1. ZB AsGa, substitutional Pt on the Ga site, charge -2, spin 1/2, about Cs symmetry, nucleus: As with 3 Ga at 2.40 to 2.43 Å and 1 Pt at 2.41 Å, 2.41 Å from the atom with the most spin, mean of 2 alike: HSE eQV_zz/h at the ⁷⁵As nucleus -67.5 MHz, EFG asymmetry parameter η 0.20, local spin population from Voronoi analysis 0.042 electrons, s-projected spin magnetization within the atom's PAW sphere 0.002 electrons, spin-up minus spin-down p occupation in the atom's PAW sphere 0.014 electrons, d-orbital spin population in the atom's PAW sphere 0.002 electrons